Computed values

Calculations on the reaction Al(CH3)2* + F* → Al vacancy + AlF(CH3)2(g) at a top Al atom (originally bonded to 5 F) on α-AlF3(01-12), five-coordinated site (surface unit cell of 1.92 nm²) with ωB97M-V//r2SCAN+rVV10 (remark: not checked against measurements) yield an E_des(etch product) of 3.19 eV.
With rev-vdW-DF2//r2SCAN+rVV10, we obtain for the reaction In(acac)3* → In vacancy + In(acac)3(g) at a top In atom (originally bonded to 6 F) on (01-12) surface of InF3 (surface unit cell of 1.17 nm²) (remark: not checked against measurements; a state may be metastable; crowded by its periodic images) an E_des(etch product) of 2.17 eV.
Calculations on the reaction Zr(PMe3)* + 4 F* → Zr vacancy + ZrF4(PMe3)(g) at a top Zr atom (originally bonded to 6 F) on (100) face of β-ZrF4 (surface unit cell of 1.54 nm²) with ωB97M-V//r2SCAN+rVV10 (remark: not checked against measurements) yield an E_des(etch product) of 4.23 eV.
Calculations on the reaction HfI4* → Hf vacancy + HfI4(g) at a top Hf atom (originally bonded to 6 F) on a-HfF4 (surface unit cell of 1.39 nm²) with ωB97M-V//r2SCAN+rVV10 (remark: not checked against measurements; a state may be metastable; one site of one small amorphous model) yield an E_des(etch product) of 1.99 eV.
With ωB97M-V//r2SCAN+rVV10, we obtain for the reaction Hf(SCH3)4* + 4 H* (on O) → Hf vacancy holding 4 H + Hf(SCH3)4(g) at a top Hf atom (originally bonded to 6 O) on clean monoclinic HfO2(-111) surface (surface unit cell of 1.31 nm²) (remark: not checked against measurements; a state may be metastable; the last uptake includes an O atom's return to its site) an E_des(etch product) of 5.33 eV.
Calculations on the reaction InCl3(THF)2* + 3 H* (on O) → In vacancy holding 3 H + InCl3(THF)2(g) at a top In atom (originally bonded to 5 O) on bare (111) facet of bixbyite-structured In2O3 (surface unit cell of 1.78 nm²) with rev-vdW-DF2//r2SCAN+rVV10 (remark: not checked against measurements; a state may be metastable) yield an E_des(etch product) of 2.08 eV.
With ωB97M-V//r2SCAN+rVV10, we obtain for the reaction Ti(HCOO)4* + 4 H* (on O) → Ti vacancy holding 4 H + Ti(HCOO)4(g) at a top Ti atom (originally bonded to 5 O) on clean rutile TiO2(110) surface (surface unit cell of 1.15 nm²) (remark: not checked against measurements; a state may be metastable; sensitive to the slab's thickness) an E_des(etch product) of 3.74 eV.
Calculations on the reaction NiBr* + Cl* → Ni vacancy + NiClBr(g) at a top Ni atom (originally bonded to 5 Cl) on (10-14) surface of NiCl2 (surface unit cell of 1.44 nm²) with rev-vdW-DF2//r2SCAN+rVV10 (remark: not checked against measurements) yield an E_des(etch product) of 2.75 eV.
With HSE06-D3(BJ)//r2SCAN+rVV10, we obtain for the reaction ZrI3* + F* → Zr vacancy + ZrFI3(g) at a top Zr atom (originally bonded to already come out onto the surface, 6.4 Å from its site, and has 6 F) on fluorinated m-ZrO2(-111), F areal density 18.0 × 10¹⁴ cm⁻² (with surface reconstruction, 1.33 nm² surface cell) (remark: not checked against measurements; the surface has many rebuilt forms, and lower ones may exist; the surface is metastable, as it has a lower form) an E_des(etch product) of 2.57 eV.
With HSE06-D3(BJ)//r2SCAN+rVV10, we obtain for the reaction Ga(CH3COO)* + 2 F* → Ga vacancy + GaF2(CH3COO)(g) at a top Ga atom (originally bonded to 3 F and 2 O) on fluorinated β-Ga2O3 (010) surface with an F coverage of 11.6 nm⁻² (surface unit cell of 1.37 nm²) (remark: not checked against measurements; the surface is metastable, as it has a lower form) an E_des(etch product) of 4.96 eV.
Calculations on the reaction La(hfac)* + 2 Cl* → La vacancy + LaCl2(hfac)(g) at a top La atom (originally bonded to 8 Cl) on LaCl3(10-10) (1.96 nm² cell) with r2SCAN+rVV10 (remark: not checked against measurements) yield an E_des(etch product) of 4.56 eV.
With rev-vdW-DF2//r2SCAN+rVV10, we obtain for the reaction Al(Me2amd)3* → Al vacancy + Al(Me2amd)3(g) (Me2amd = N,N'-dimethylacetamidinate) at a top Al atom (originally bonded to 2 O and 2 F) on amorphous Al2O3 with 7.2 F per nm² (1.11 nm² cell) (remark: not checked against measurements; crowded by its periodic images; one patch of a glass that a learned potential made; the surface is metastable, as it has a lower form) an E_des(etch product) of 2.63 eV.
Calculations on the reaction Al(hfac)* + 2 F* → Al vacancy + AlF2(hfac)(g) at a top Al atom (originally bonded to 4 F and 2 O) on a-AlOF (with surface reconstruction, 1.39 nm² surface cell) with HSE06-D3(BJ)//r2SCAN+rVV10 (remark: not checked against measurements; a state may be metastable; one site of one small amorphous model) yield an E_des(etch product) of 4.60 eV.
With HSE06-D3(BJ)//r2SCAN+rVV10, we obtain for the reaction Mn(acac)* + Cl* → Mn vacancy + MnCl(acac)(g) at a top Mn atom (originally bonded to 5 Cl) on MnCl2(10-14) (1.58 nm² cell) (remark: not checked against measurements) an E_des(etch product) of 2.63 eV.
With rev-vdW-DF2//r2SCAN+rVV10, we obtain for the reaction SnI* + 3 F* → Sn vacancy + SnF3I(g) at a top Sn atom (originally bonded to 6 F) on (001) surface of SnF4 (surface unit cell of 1.65 nm²) (remark: not checked against measurements) an E_des(etch product) of 3.21 eV.
Calculations on the reaction Cu(dmae)2* → Cu vacancy + Cu(dmae)2(g) (dmae = 2-dimethylaminoethoxide) at a top Cu atom (originally bonded to 4 Cl) on (001) surface of CuCl2 (surface unit cell of 1.67 nm²) with r2SCAN+rVV10 (remark: not checked against measurements; a ligand is more a radical than an anion; a lower magnetic state may exist; a state may be metastable; its electronic state is in doubt) yield an E_des(etch product) of 2.64 eV.
Calculations on the reaction La(CH3COO)2* + F* → La vacancy + LaF(CH3COO)2(g) at a top La atom (originally bonded to 9 F) on LaF3(0001) (1.33 nm² cell) with ωB97M-V//r2SCAN+rVV10 (remark: not checked against measurements) yield an E_des(etch product) of 6.52 eV.
With r2SCAN+rVV10, we obtain for the reaction Cu(hfac)* → Cu(hfac)(g) at the added Cu atom (originally bonded to 3 Cu) on Cu(111) carrying one adatom (surface unit cell of 1.37 nm²) (remark: not checked against measurements) an E_des(etch product) of 2.72 eV.
Calculations on the reaction Mg(OCH3)* + Cl* → Mg vacancy + MgCl(OCH3)(g) at a top Mg atom (originally bonded to 5 Cl) on (10-14) surface of MgCl2 (surface unit cell of 1.56 nm²) with r2SCAN+rVV10 (remark: not checked against measurements) yield an E_des(etch product) of 4.02 eV.
With r2SCAN+rVV10, we obtain for the reaction Zr(CH3)4* → Zr(CH3)4(g) at the added Zr atom (originally bonded to 6 F) on β-ZrF4(100) with one added ZrF4 unit (1.54 nm² cell) (remark: not checked against measurements) an E_des(etch product) of 1.37 eV.
With HSE06-D3(BJ)//r2SCAN+rVV10, we obtain for the reaction ZnI* + F* → Zn vacancy + ZnFI(g) at a top Zn atom (originally bonded to 5 F) on (110) surface of ZnF2 (surface unit cell of 1.65 nm²) (remark: not checked against measurements) an E_des(etch product) of 3.17 eV.
With ωB97M-V//r2SCAN+rVV10, we obtain for the reaction MgBr* + F* → Mg vacancy + MgFBr(g) at a top Mg atom (originally bonded to 5 F) on (110) surface of MgF2 (surface unit cell of 1.58 nm²) (remark: not checked against measurements; a state may be metastable) an E_des(etch product) of 4.72 eV.
Calculations on the reaction Co(en)* + 2 Cl* → Co vacancy + CoCl2(en)(g) (en = ethylenediamine) at a top Co atom (originally bonded to 5 Cl) on (10-14) surface of CoCl2 (surface unit cell of 1.49 nm²) with r2SCAN+rVV10 (remark: not checked against measurements) yield an E_des(etch product) of 2.61 eV.
Calculations on the reaction Ru(CO)2* → Ru(CO)2(g) at the added Ru atom (originally bonded to 3 Ru) on Ru(0001) carrying one adatom (surface unit cell of 1.57 nm²) with rev-vdW-DF2//r2SCAN+rVV10 (remark: not checked against measurements; a state may be metastable; its electronic state is in doubt) yield an E_des(etch product) of 4.38 eV.
With rev-vdW-DF2//r2SCAN+rVV10, we obtain for the reaction Y(CH3)3* → Y vacancy + Y(CH3)3(g) at a top Y atom (originally bonded to 8 F) on YF3(010) (1.66 nm² cell) (remark: not checked against measurements) an E_des(etch product) of 4.14 eV.
Calculations on the reaction ScBr2* + F* → Sc vacancy + ScFBr2(g) at a top Sc atom (originally bonded to 5 F) on ScF3(100) at its fivefold site (1.62 nm² cell) with RPBE//r2SCAN+rVV10 (remark: not checked against measurements; a state may be metastable; the vacancy's form may be peculiar to r2SCAN+rVV10) yield an E_des(etch product) of 3.96 eV.
With rev-vdW-DF2//r2SCAN+rVV10, we obtain for the reaction Li(C2H5)* → Li vacancy + Li(C2H5)(g) at a top Li atom (originally bonded to 5 F) on LiF(100) (1.18 nm² cell) (remark: not checked against measurements) an E_des(etch product) of 2.80 eV.
With HSE06-D3(BJ)//r2SCAN+rVV10, we obtain for the reaction Mg(OCH3)2* + 2 H* (on O) → Mg vacancy holding 2 H + Mg(OCH3)2(g) at a top Mg atom (originally bonded to 5 O) on bare MgO(100) (1.41 nm² cell) (remark: not checked against measurements; a state may be metastable) an E_des(etch product) of 4.28 eV.
Calculations on the reaction ZnCl2(TMEDA)* + 2 H* (on O) → Zn vacancy holding 2 H + ZnCl2(TMEDA)(g) (TMEDA = tetramethylethylenediamine) at a top Zn atom (originally bonded to 3 O) on clean w-ZnO(10-10) (surface unit cell of 1.34 nm²) with RPBE//r2SCAN+rVV10 (remark: not checked against measurements; a state may be metastable) yield an E_des(etch product) of 0.56 eV.
Calculations on the reaction Fe* + 2 Cl* → Fe vacancy + FeCl2(g) at a top Fe atom (originally bonded to 5 Cl) on (10-14) surface of FeCl2 (surface unit cell of 1.50 nm²) with HSE06-D3(BJ)//r2SCAN+rVV10 (remark: not checked against measurements; includes a rearrangement of the surface; the vacancy's form may be peculiar to r2SCAN+rVV10) yield an E_des(etch product) of 3.52 eV.